MgCdSSe (No. 25) ((010) biaxial strain, ε = -0.8%) was studied in PBEsol (remark: without LO-TO splitting), where its highest Γ-point phonon frequency equals 340 cm-1.
Within HSE06, NbNi2Si3 (No. 8) is found to have a volume per atom of 13.9 Å³ per atom.
Within r2SCAN, SrAg3Al2 (P6/mmm) is found to have a volume per atom of 20.7 Å³ per atom.
Within PBEsol, LaY3 (No. 187) is found to have a ρ_0λ averaged over transport directions of 13.82 10⁻¹⁶ Ω m², an in-plane ρλ product of 15.93 10⁻¹⁶ Ω m², an out-of-plane (c-axis) ρλ product of 10.93 10⁻¹⁶ Ω m², a VRH Poisson's ratio of 0.275, a v_L (polycrystal) of 3.470 km/s and a v_t (polycrystal) of 1.932 km/s.
GaAl4BAs6 (No. 8) was studied in PBEsol+D3(BJ) (remark: doubtful: it includes the strain energy of another functional's geometry), where its E_f equals -0.19 eV/atom.
Within r2SCAN, HgIn4As4S (No. 160) is found to have a wavenumber of the lowest-lying optical phonon at the Brillouin zone centre (negative if imaginary) of 20.51 cm-1.
Co2PdPt5 (I4/mmm) (+2.4% uniaxial strain along [001], other dimensions held) was studied in EAM (force field), where its wavenumber of the lowest-lying optical phonon at the Brillouin zone centre (negative if imaginary) equals 62.91 cm-1.
FeAu5 (No. 65) was studied in EAM (force field), where its G_H equals 39.92 GPa, its Young's modulus (Voigt–Reuss–Hill average) equals 111.4 GPa, its VRH Poisson's ratio equals 0.396, its v_L (polycrystal) equals 3.578 km/s, its v_t (polycrystal) equals 1.488 km/s and its Debye temperature from elastic wave velocities equals 199.0 K.
Ir2SnGeTe8 (P-1) was studied in HSE06, where its E_f equals -0.25 eV/atom.
BaRh2P2 (I4/mmm) was studied in PBEsol, where its density of states within about 0.2 eV of the Fermi energy equals 0.630 states/eV per atom, its G_H equals 53.52 GPa, its Young's modulus (Voigt–Reuss–Hill average) equals 135.6 GPa, its elastic modulus C11 equals 191.2 GPa, its elastic modulus C12 equals 78.32 GPa and its elastic modulus C13 equals 59.16 GPa.
Within MACE-MPA-0 (machine-learned potential), V3Cr (No. 71) is found to have a G_H of 70.54 GPa, a Young's modulus (Voigt–Reuss–Hill average) of 191.2 GPa, a VRH Poisson's ratio of 0.355, a v_L (polycrystal) of 6.882 km/s, a v_t (polycrystal) of 3.263 km/s and a Debye temperature from elastic wave velocities of 466.8 K.
KAlSeTe (No. 24) was studied in PBEsol, where its E_f equals -0.89 eV/atom.
Cs2CuAuCl6 (No. 139) was studied in PBEsol, where its m_h* (harmonic average over directions) equals 0.303 m0, its G_H equals 9.41 GPa, its Young's modulus (Voigt–Reuss–Hill average) equals 23.90 GPa, its elastic modulus C11 equals 34.43 GPa, its elastic modulus C12 equals 13.34 GPa and its elastic modulus C13 equals 7.26 GPa.
Cs3RbTe2 (No. 115) was studied in vdW-DF3-opt1, where its elastic modulus C13 equals 9.37 GPa, its elastic modulus C33 equals 18.68 GPa, its elastic modulus C44 equals 3.63 GPa, its VRH Poisson's ratio equals 0.354, its v_L (polycrystal) equals 2.183 km/s and its v_t (polycrystal) equals 1.037 km/s.
Within N12, BeOsSi (No. 107) is found to have an E_f of -0.62 eV/atom.
Within G0W0+BSE, orthorhombic CaGeO3 perovskite ((100) biaxial strain, ε = -0.75%) is found to have a BSE refractive index at 589 nm of 1.947.